Computed values

When the (431) twin boundary in θ-CuAl2 is calculated with DFT (r2SCAN) (remark: not checked against measurements), the σ$_{GB}$ (grain boundary energy) is 0.468 J/m² and the excess volume per unit area is -0.03 Å.
When an O atom (neighbours Ga at 1.86 Å (which has 4 O), Ga at 1.92 Å (4 O), Ga at 1.95 Å (3 O); 2.98 Å from the defect) at an O vacancy (charge 0; the missing O was bonded to 2 Ga and 1 Zn; nearest metals Ga at 1.6 Å, Ga at 1.7 Å, Zn at 1.8 Å, Ga at 3.7 Å and Zn at 3.9 Å) in amorphous In-Ga-Zn oxide (In:Ga:Zn = 1:3:2) is calculated with r²SCAN ΔSCF (remark: not checked against measurements; a learned potential made the glass), the XPS chemical shift ΔE$_b$ of the O 1s level relative to its mean in the defect-free film is 0.27 eV.
We ran r²SCAN-D4/SMD//B3LYP-D4 with no outer waters and a literature proton hydration energy on the aqueous half-reaction [Fe(NH3)4(H2O)2]³⁺ + e⁻ ⇌ [Fe(NH3)4(H2O)2]²⁺ (remark: the same calculation in ωB97M-V/SMD missed its lab check; the method's mean absolute error on like measurements is 0.26 V; a species may have a lower form) and found that its standard-state reduction potential referenced to SHE is 0.71 V.
We ran rev-vdW-DF2 on C2H2 adsorbed on Al-terminated γ-TiAl(110) (remark: this method missed its lab check on binding energies) and found that its harmonic-oscillator adsorption free energy at 10 Pa, 200 °C is -1.43 eV, its harmonic-oscillator adsorption free energy at 10 Pa, 300 °C is -1.17 eV and its harmonic-oscillator adsorption free energy at 10 Pa, 400 °C is -0.92 eV.
We ran dielectric-dependent range-separated hybrid r²SCAN on Rh_Pd substitutional impurity in unsupported 2D penta-PdS$_2$ (remark: such values missed their lab check) and found that its charge-state transition level (0/-) referenced to the VBM is 1.91 eV, its charge-state transition level (0/-) under the CBM is 0.85 eV and its (0/-1) charge transition level relative to the vacuum level is -4.62 eV.
We ran LC-ωPBE on a dangling bond on a Si atom back-bonded to three O atoms near the interface between nitrided SiO$_2$ and Si(110) (6.1 Å into the amorphous SiO2 from interface 1, total charge 0, reaction: Si• + H2 → Si-H + H) (remark: one path at one site in one model; the same calculation in HSE06 missed its lab check) and found that its IS energy referenced to the separated reactants, neutral dangling bond and gas-phase H$_2$ is 0.04 eV, its ΔE$_{TS}$ vs. DB⁰ + H$_2$(g) is 0.56 eV, its E$_{FS}$ relative to neutral DB + H$_2$(g) is 0.32 eV and its E(separated products) − E(separated reactants) is 0.28 eV.
When a Zn atom (bonded to 5 O; 3.76 Å from the defect) at interstitial H (charge -1; as a hydroxyl; nearest metals Zn at 2.1 Å, In at 2.4 Å, Zn at 2.5 Å, Zn at 2.6 Å and Zn at 2.9 Å) in amorphous indium gallium zinc oxide with an atomic ratio of In:Ga:Zn = 5:1:6 is calculated with DFT (r2SCAN) (remark: not checked against measurements; a learned potential made the glass; the structure isn't a minimum in HSE06; it may ionize in a larger cell; metals trap two of the electrons, and in HSE06 such forms are almost never as stable as charge +1; includes a lasting rearrangement of the glass; without the cell's charged background, about 0.2 eV higher per unit of positive charge; with the core hole its sign may differ), the initial-state Zn 1s core-level binding energy shift relative to the Zn average in the defect-free film is 0.11 eV and the ΔE$_B$(Zn 1s, initial state) with respect to the same site in the defect-free cell is 0.29 eV.
We ran harmonic transition-state theory on rev-vdW-DF2 on the reaction AlH2(N(CH3)2)* → AlH2* + N(CH3)2* on Al/Ir-terminated IrAl(110) (remark: this method missed its lab check on barriers) and found that its log10 of the reactive uptake coefficient per gas-surface collision at T = 300 °C is 0.0.
We ran DD-PBE0 on interstitial H in amorphous InGaZnO4 (cooled at 3 K/ps) (mean over samples) (remark: a learned potential made the glass; the activation energy is too high, to judge by measurements) and found that its effective long-range hopping barrier with the deepest site as energy zero, charge +1 is 1.32 eV.
When a free-standing (100) film of 6 cation layers cut from non-polar orthorhombic (Pbcn) HfO2 (indexed on a 4.9 × 5.7 × 5.2 Å cell, at -1.5% biaxial strain, bare) is calculated with r²SCAN+rVV10 (remark: not checked against measurements), the size of the in-plane polar shift between the cation and anion sublattices in the middle of the film is 0.023 Å and the out-of-plane cation–anion polar displacement magnitude δ$_⊥$ at the film center is 0.000 Å.
We ran PBE0-D3(BJ) on the gas-phase reaction CH2CCHC(CH2)OH → CH2CCCCH2 + H2O (remark: not checked against measurements) and found that its Δ$_r$H(298 K) is 144.3 kJ mol⁻¹ and its Δ$_r$S(298 K, 1 bar) is 152 J/(mol K).
We ran B2GP-PLYP-D3(BJ)//ωB97X-D3(BJ) on the gas-phase dissociation RuCpEt(CO)2 → RuCpEt(CO) + CO (remark: not checked against measurements) and found that its bond dissociation energy at 0 K is 1.68 eV.
We ran ωB97M-V/SMD//B3LYP-D4 on Zr-O cleavage by aqueous HO$_2$⁻ (O-O bond preserved) in a Zr(OH)$_3$-OZr(OH)$_3$ cluster representing ZrO$_2$ (3 additional explicit waters, etchant concentration 1 mol L⁻¹, via initial coordination of the entering ligand to the metal, not the lowest route located) (remark: this method missed its lab check; the metal has fewer neighbors than in many solids, so may react far more easily than its film; the metal may hold too few waters; ωB97M-V's barriers on metals are below measured ones; forms with a further bridge, which can be much lower, were left out) and found that its Gibbs free energy of activation ΔG‡ at 25 °C for the greatest climb from the reactants or any previously reached minimum is 51.6 kJ mol⁻¹.
We ran PBE0-D3(BJ)/SMD//B3LYP-D4 with 12 explicit outer waters on the aqueous equilibrium [Bi(H2O)8]³⁺ + H3SiO4⁻ ⇌ [Bi(H3SiO4)(H2O)7]²⁺ + H2O (ligand, in any protonation state: silicate) (remark: the same calculation in ωB97M-V/SMD missed its lab check; the method's mean absolute error on like measurements is 2.2 log units) and found that its base-10 logarithm of the binding constant K at 25 °C is 5.5.
When an O atom (bonded to 3 Zn at 1.88 to 1.90 Å) in amorphous Ga-Zn oxide (Ga:Zn = 1:2) (defect-free, quenched sample 1) is calculated with DFT (r2SCAN) (remark: such values missed their lab check; a learned potential made the glass), the ¹⁷O quadrupole coupling C_Q (eQV_zz/h) is 3.92 MHz and the EFG asymmetry parameter η is 0.37.
When a free-standing (001) film of 8 cation layers cut from non-polar orthorhombic (Pbcn) Hf0.5Zr0.5O2 (indexed on a 5.0 × 5.7 × 5.2 Å cell, Hf and Zr in alternate planes, bare) is calculated with r²SCAN on r²SCAN+rVV10 geometries (remark: not checked against measurements), the γ$_{surf}$ (mean of both faces) is 1.72 J/m², the relative energy ΔE referenced to monoclinic P21/c bulk is 485.2 meV per cation, the energy of the parent bulk crystal relative to the bulk monoclinic (P21/c) phase is 107.5 meV per cation and the absolute value of the vacuum-level discontinuity across the film is 0.00 eV.